LiTi2Pt3As3 (space group Imm2)
functional: r²SCAN
magnetic moment: 0.00 μB/atom

Ba2SrTi3O9 (space group Cmm2)
functional: r²SCAN
magnetic moment: 0.00 μB/atom

OsTaSb (space group F-43m, no. 216)
functional: r²SCAN
magnetic moment: 0.00 μB/atom

Zn2(NH2)P (space group C2)
functional: r²SCAN
magnetic moment: 0.00 μB/atom

mercury(II) oxide (space group P4122, no. 91)
functional: r2SCAN+D4
magnetic moment: 0.00 μB/atom

Ni3Sr2Te2O12 (space group R3, no. 146)
functional: r²SCAN
remark: the magnetic order is undecided
magnetic moment: 0.00 μB/atom

technetium dioxide (space group P21/c, no. 14)
functional: r²SCAN
magnetic moment: 0.00 μB/atom

thallium indium ditelluride (space group I-4m2, no. 119)
functional: r²SCAN
magnetic moment: 0.00 μB/atom

V2NiSe4 (space group C2/m, no. 12)
functional: r²SCAN
magnetic moment: 0.00 μB/atom

LaLiRb2H5 (space group P4/nmm, no. 129)
functional: GGA-PBE
magnetic moment: 0.00 μB/atom

Al3V7 (space group Cm, no. 8)
functional: r²SCAN
magnetic moment: 0.00 μB/atom

TaCoTe2 (space group P21/c, no. 14)
functional: r²SCAN
magnetic moment: 0.00 μB/atom

TlRuF6 (space group R-3)
functional: r2SCAN+rVV10
magnetic moment: 0.00 μB/atom

Th4Gd2O11 (space group Cm, no. 8)
functional: r²SCAN
magnetic moment: 0.00 μB/atom

TiMnNaF6 (space group P312, no. 149)
functional: r²SCAN
magnetic moment: 0.00 μB/atom

CuLiRb2Cl6 (space group Pnnm, no. 58)
functional: r2SCAN+rVV10
magnetic moment: 0.00 μB/atom

arsenopyrite-type RuSbTe
functional: r²SCAN
magnetic moment: 0.00 μB/atom

MnEu4S5 (space group I4, no. 79)
functional: GGA-PBE
magnetic moment: 2.30 μB/atom

ScThN3 (space group P4/mbm)
functional: r²SCAN
magnetic moment: 0.00 μB/atom

SnPdMnLi (space group F-43m, no. 216)
functional: r²SCAN
magnetic moment: 1.05 μB/atom

Al2EuSe4 (space group Cccm, no. 66)
functional: r2SCAN+rVV10
remark: the magnetic order is undecided
magnetic moment: 1.00 μB/atom

RbHBrF (space group Ima2)
functional: r²SCAN
magnetic moment: 0.00 μB/atom

ScSrTlF6 (space group F-43m, no. 216)
functional: r2SCAN0
magnetic moment: 0.00 μB/atom

FeRbI4 (space group P-1, no. 2)
functional: r2SCAN+U+rVV10
magnetic moment: 0.00 μB/atom

HfRhK2O6 (space group Fm-3m, no. 225)
functional: r²SCAN
magnetic moment: 0.00 μB/atom

Al3FeO6 (space group Cm, no. 8)
functional: r2SCAN+U
magnetic moment: 0.00 μB/atom

TmRb3S3 (space group C2/m, no. 12)
functional: r²SCAN
remark: 4f moments left out
magnetic moment: 0.00 μB/atom

Li6GdAg3 (space group C2/m)
functional: r²SCAN
magnetic moment: 0.00 μB/atom

CdAg2SeI2 (space group Cmc21, no. 36)
functional: HSE06+D3
magnetic moment: 0.00 μB/atom

FeCo3Se8 (space group R-3, no. 148)
functional: r2SCAN+rVV10
magnetic moment: 0.25 μB/atom

MnFe2InO8H4 (space group P21, no. 4)
functional: r²SCAN
magnetic moment: 0.00 μB/atom

Ga2Fe6C (space group Fm-3m, no. 225)
functional: r²SCAN
magnetic moment: 0.00 μB/atom